a-In–Ga–Zn–O with cation ratio In:Ga:Zn = 5:1:3, O atom (bonded to 2 In and 2 Zn; 3.16 Å from the defect) at an O vacancy holding one H (charge +1; as H on metal; the missing O was bonded to 3 In and 1 Zn; nearest metals In at 1.9 Å, In at 2.5 Å, In at 2.5 Å, Zn at 2.6 Å and In at 3.3 Å) by DFT (r2SCAN) (remark: such values missed their lab check; a learned potential made the glass; includes a lasting rearrangement of the glass) => NQCC C_Q for ¹⁷O -1.84 MHz, quadrupolar asymmetry parameter ηQ 0.60
a-InGaZnO4 at a low density of 5.24 g/cm³, O atom (bonded to 2 Ga and 1 Zn; 2.91 Å from the defect) at an O vacancy (charge 0; the missing O was bonded to 2 Ga and 1 Zn; nearest metals Ga at 1.5 Å, Ga at 1.6 Å, Zn at 1.9 Å, Zn at 3.1 Å and Ga at 3.7 Å) by HSE06 on r2SCAN geometries (remark: such values missed their lab check; a learned potential made the glass) => NQCC C_Q for ¹⁷O 5.67 MHz
amorphous In-Ga-Zn oxide (In:Ga:Zn = 1:1:2), O atom (bonded to 3 In; to 3 In and 1 Zn without the defect; 2.02 Å from the defect) at an O vacancy (charge +2; the missing O was bonded to 2 In and 2 Zn; nearest metals In at 2.0 Å, Zn at 2.4 Å, In at 2.5 Å, Zn at 3.2 Å and Zn at 3.3 Å) by DFT (r2SCAN) (remark: such values missed their lab check; a learned potential made the glass; includes a lasting rearrangement of the glass) => NQCC C_Q for ¹⁷O 5.86 MHz, quadrupolar asymmetry parameter ηQ 0.77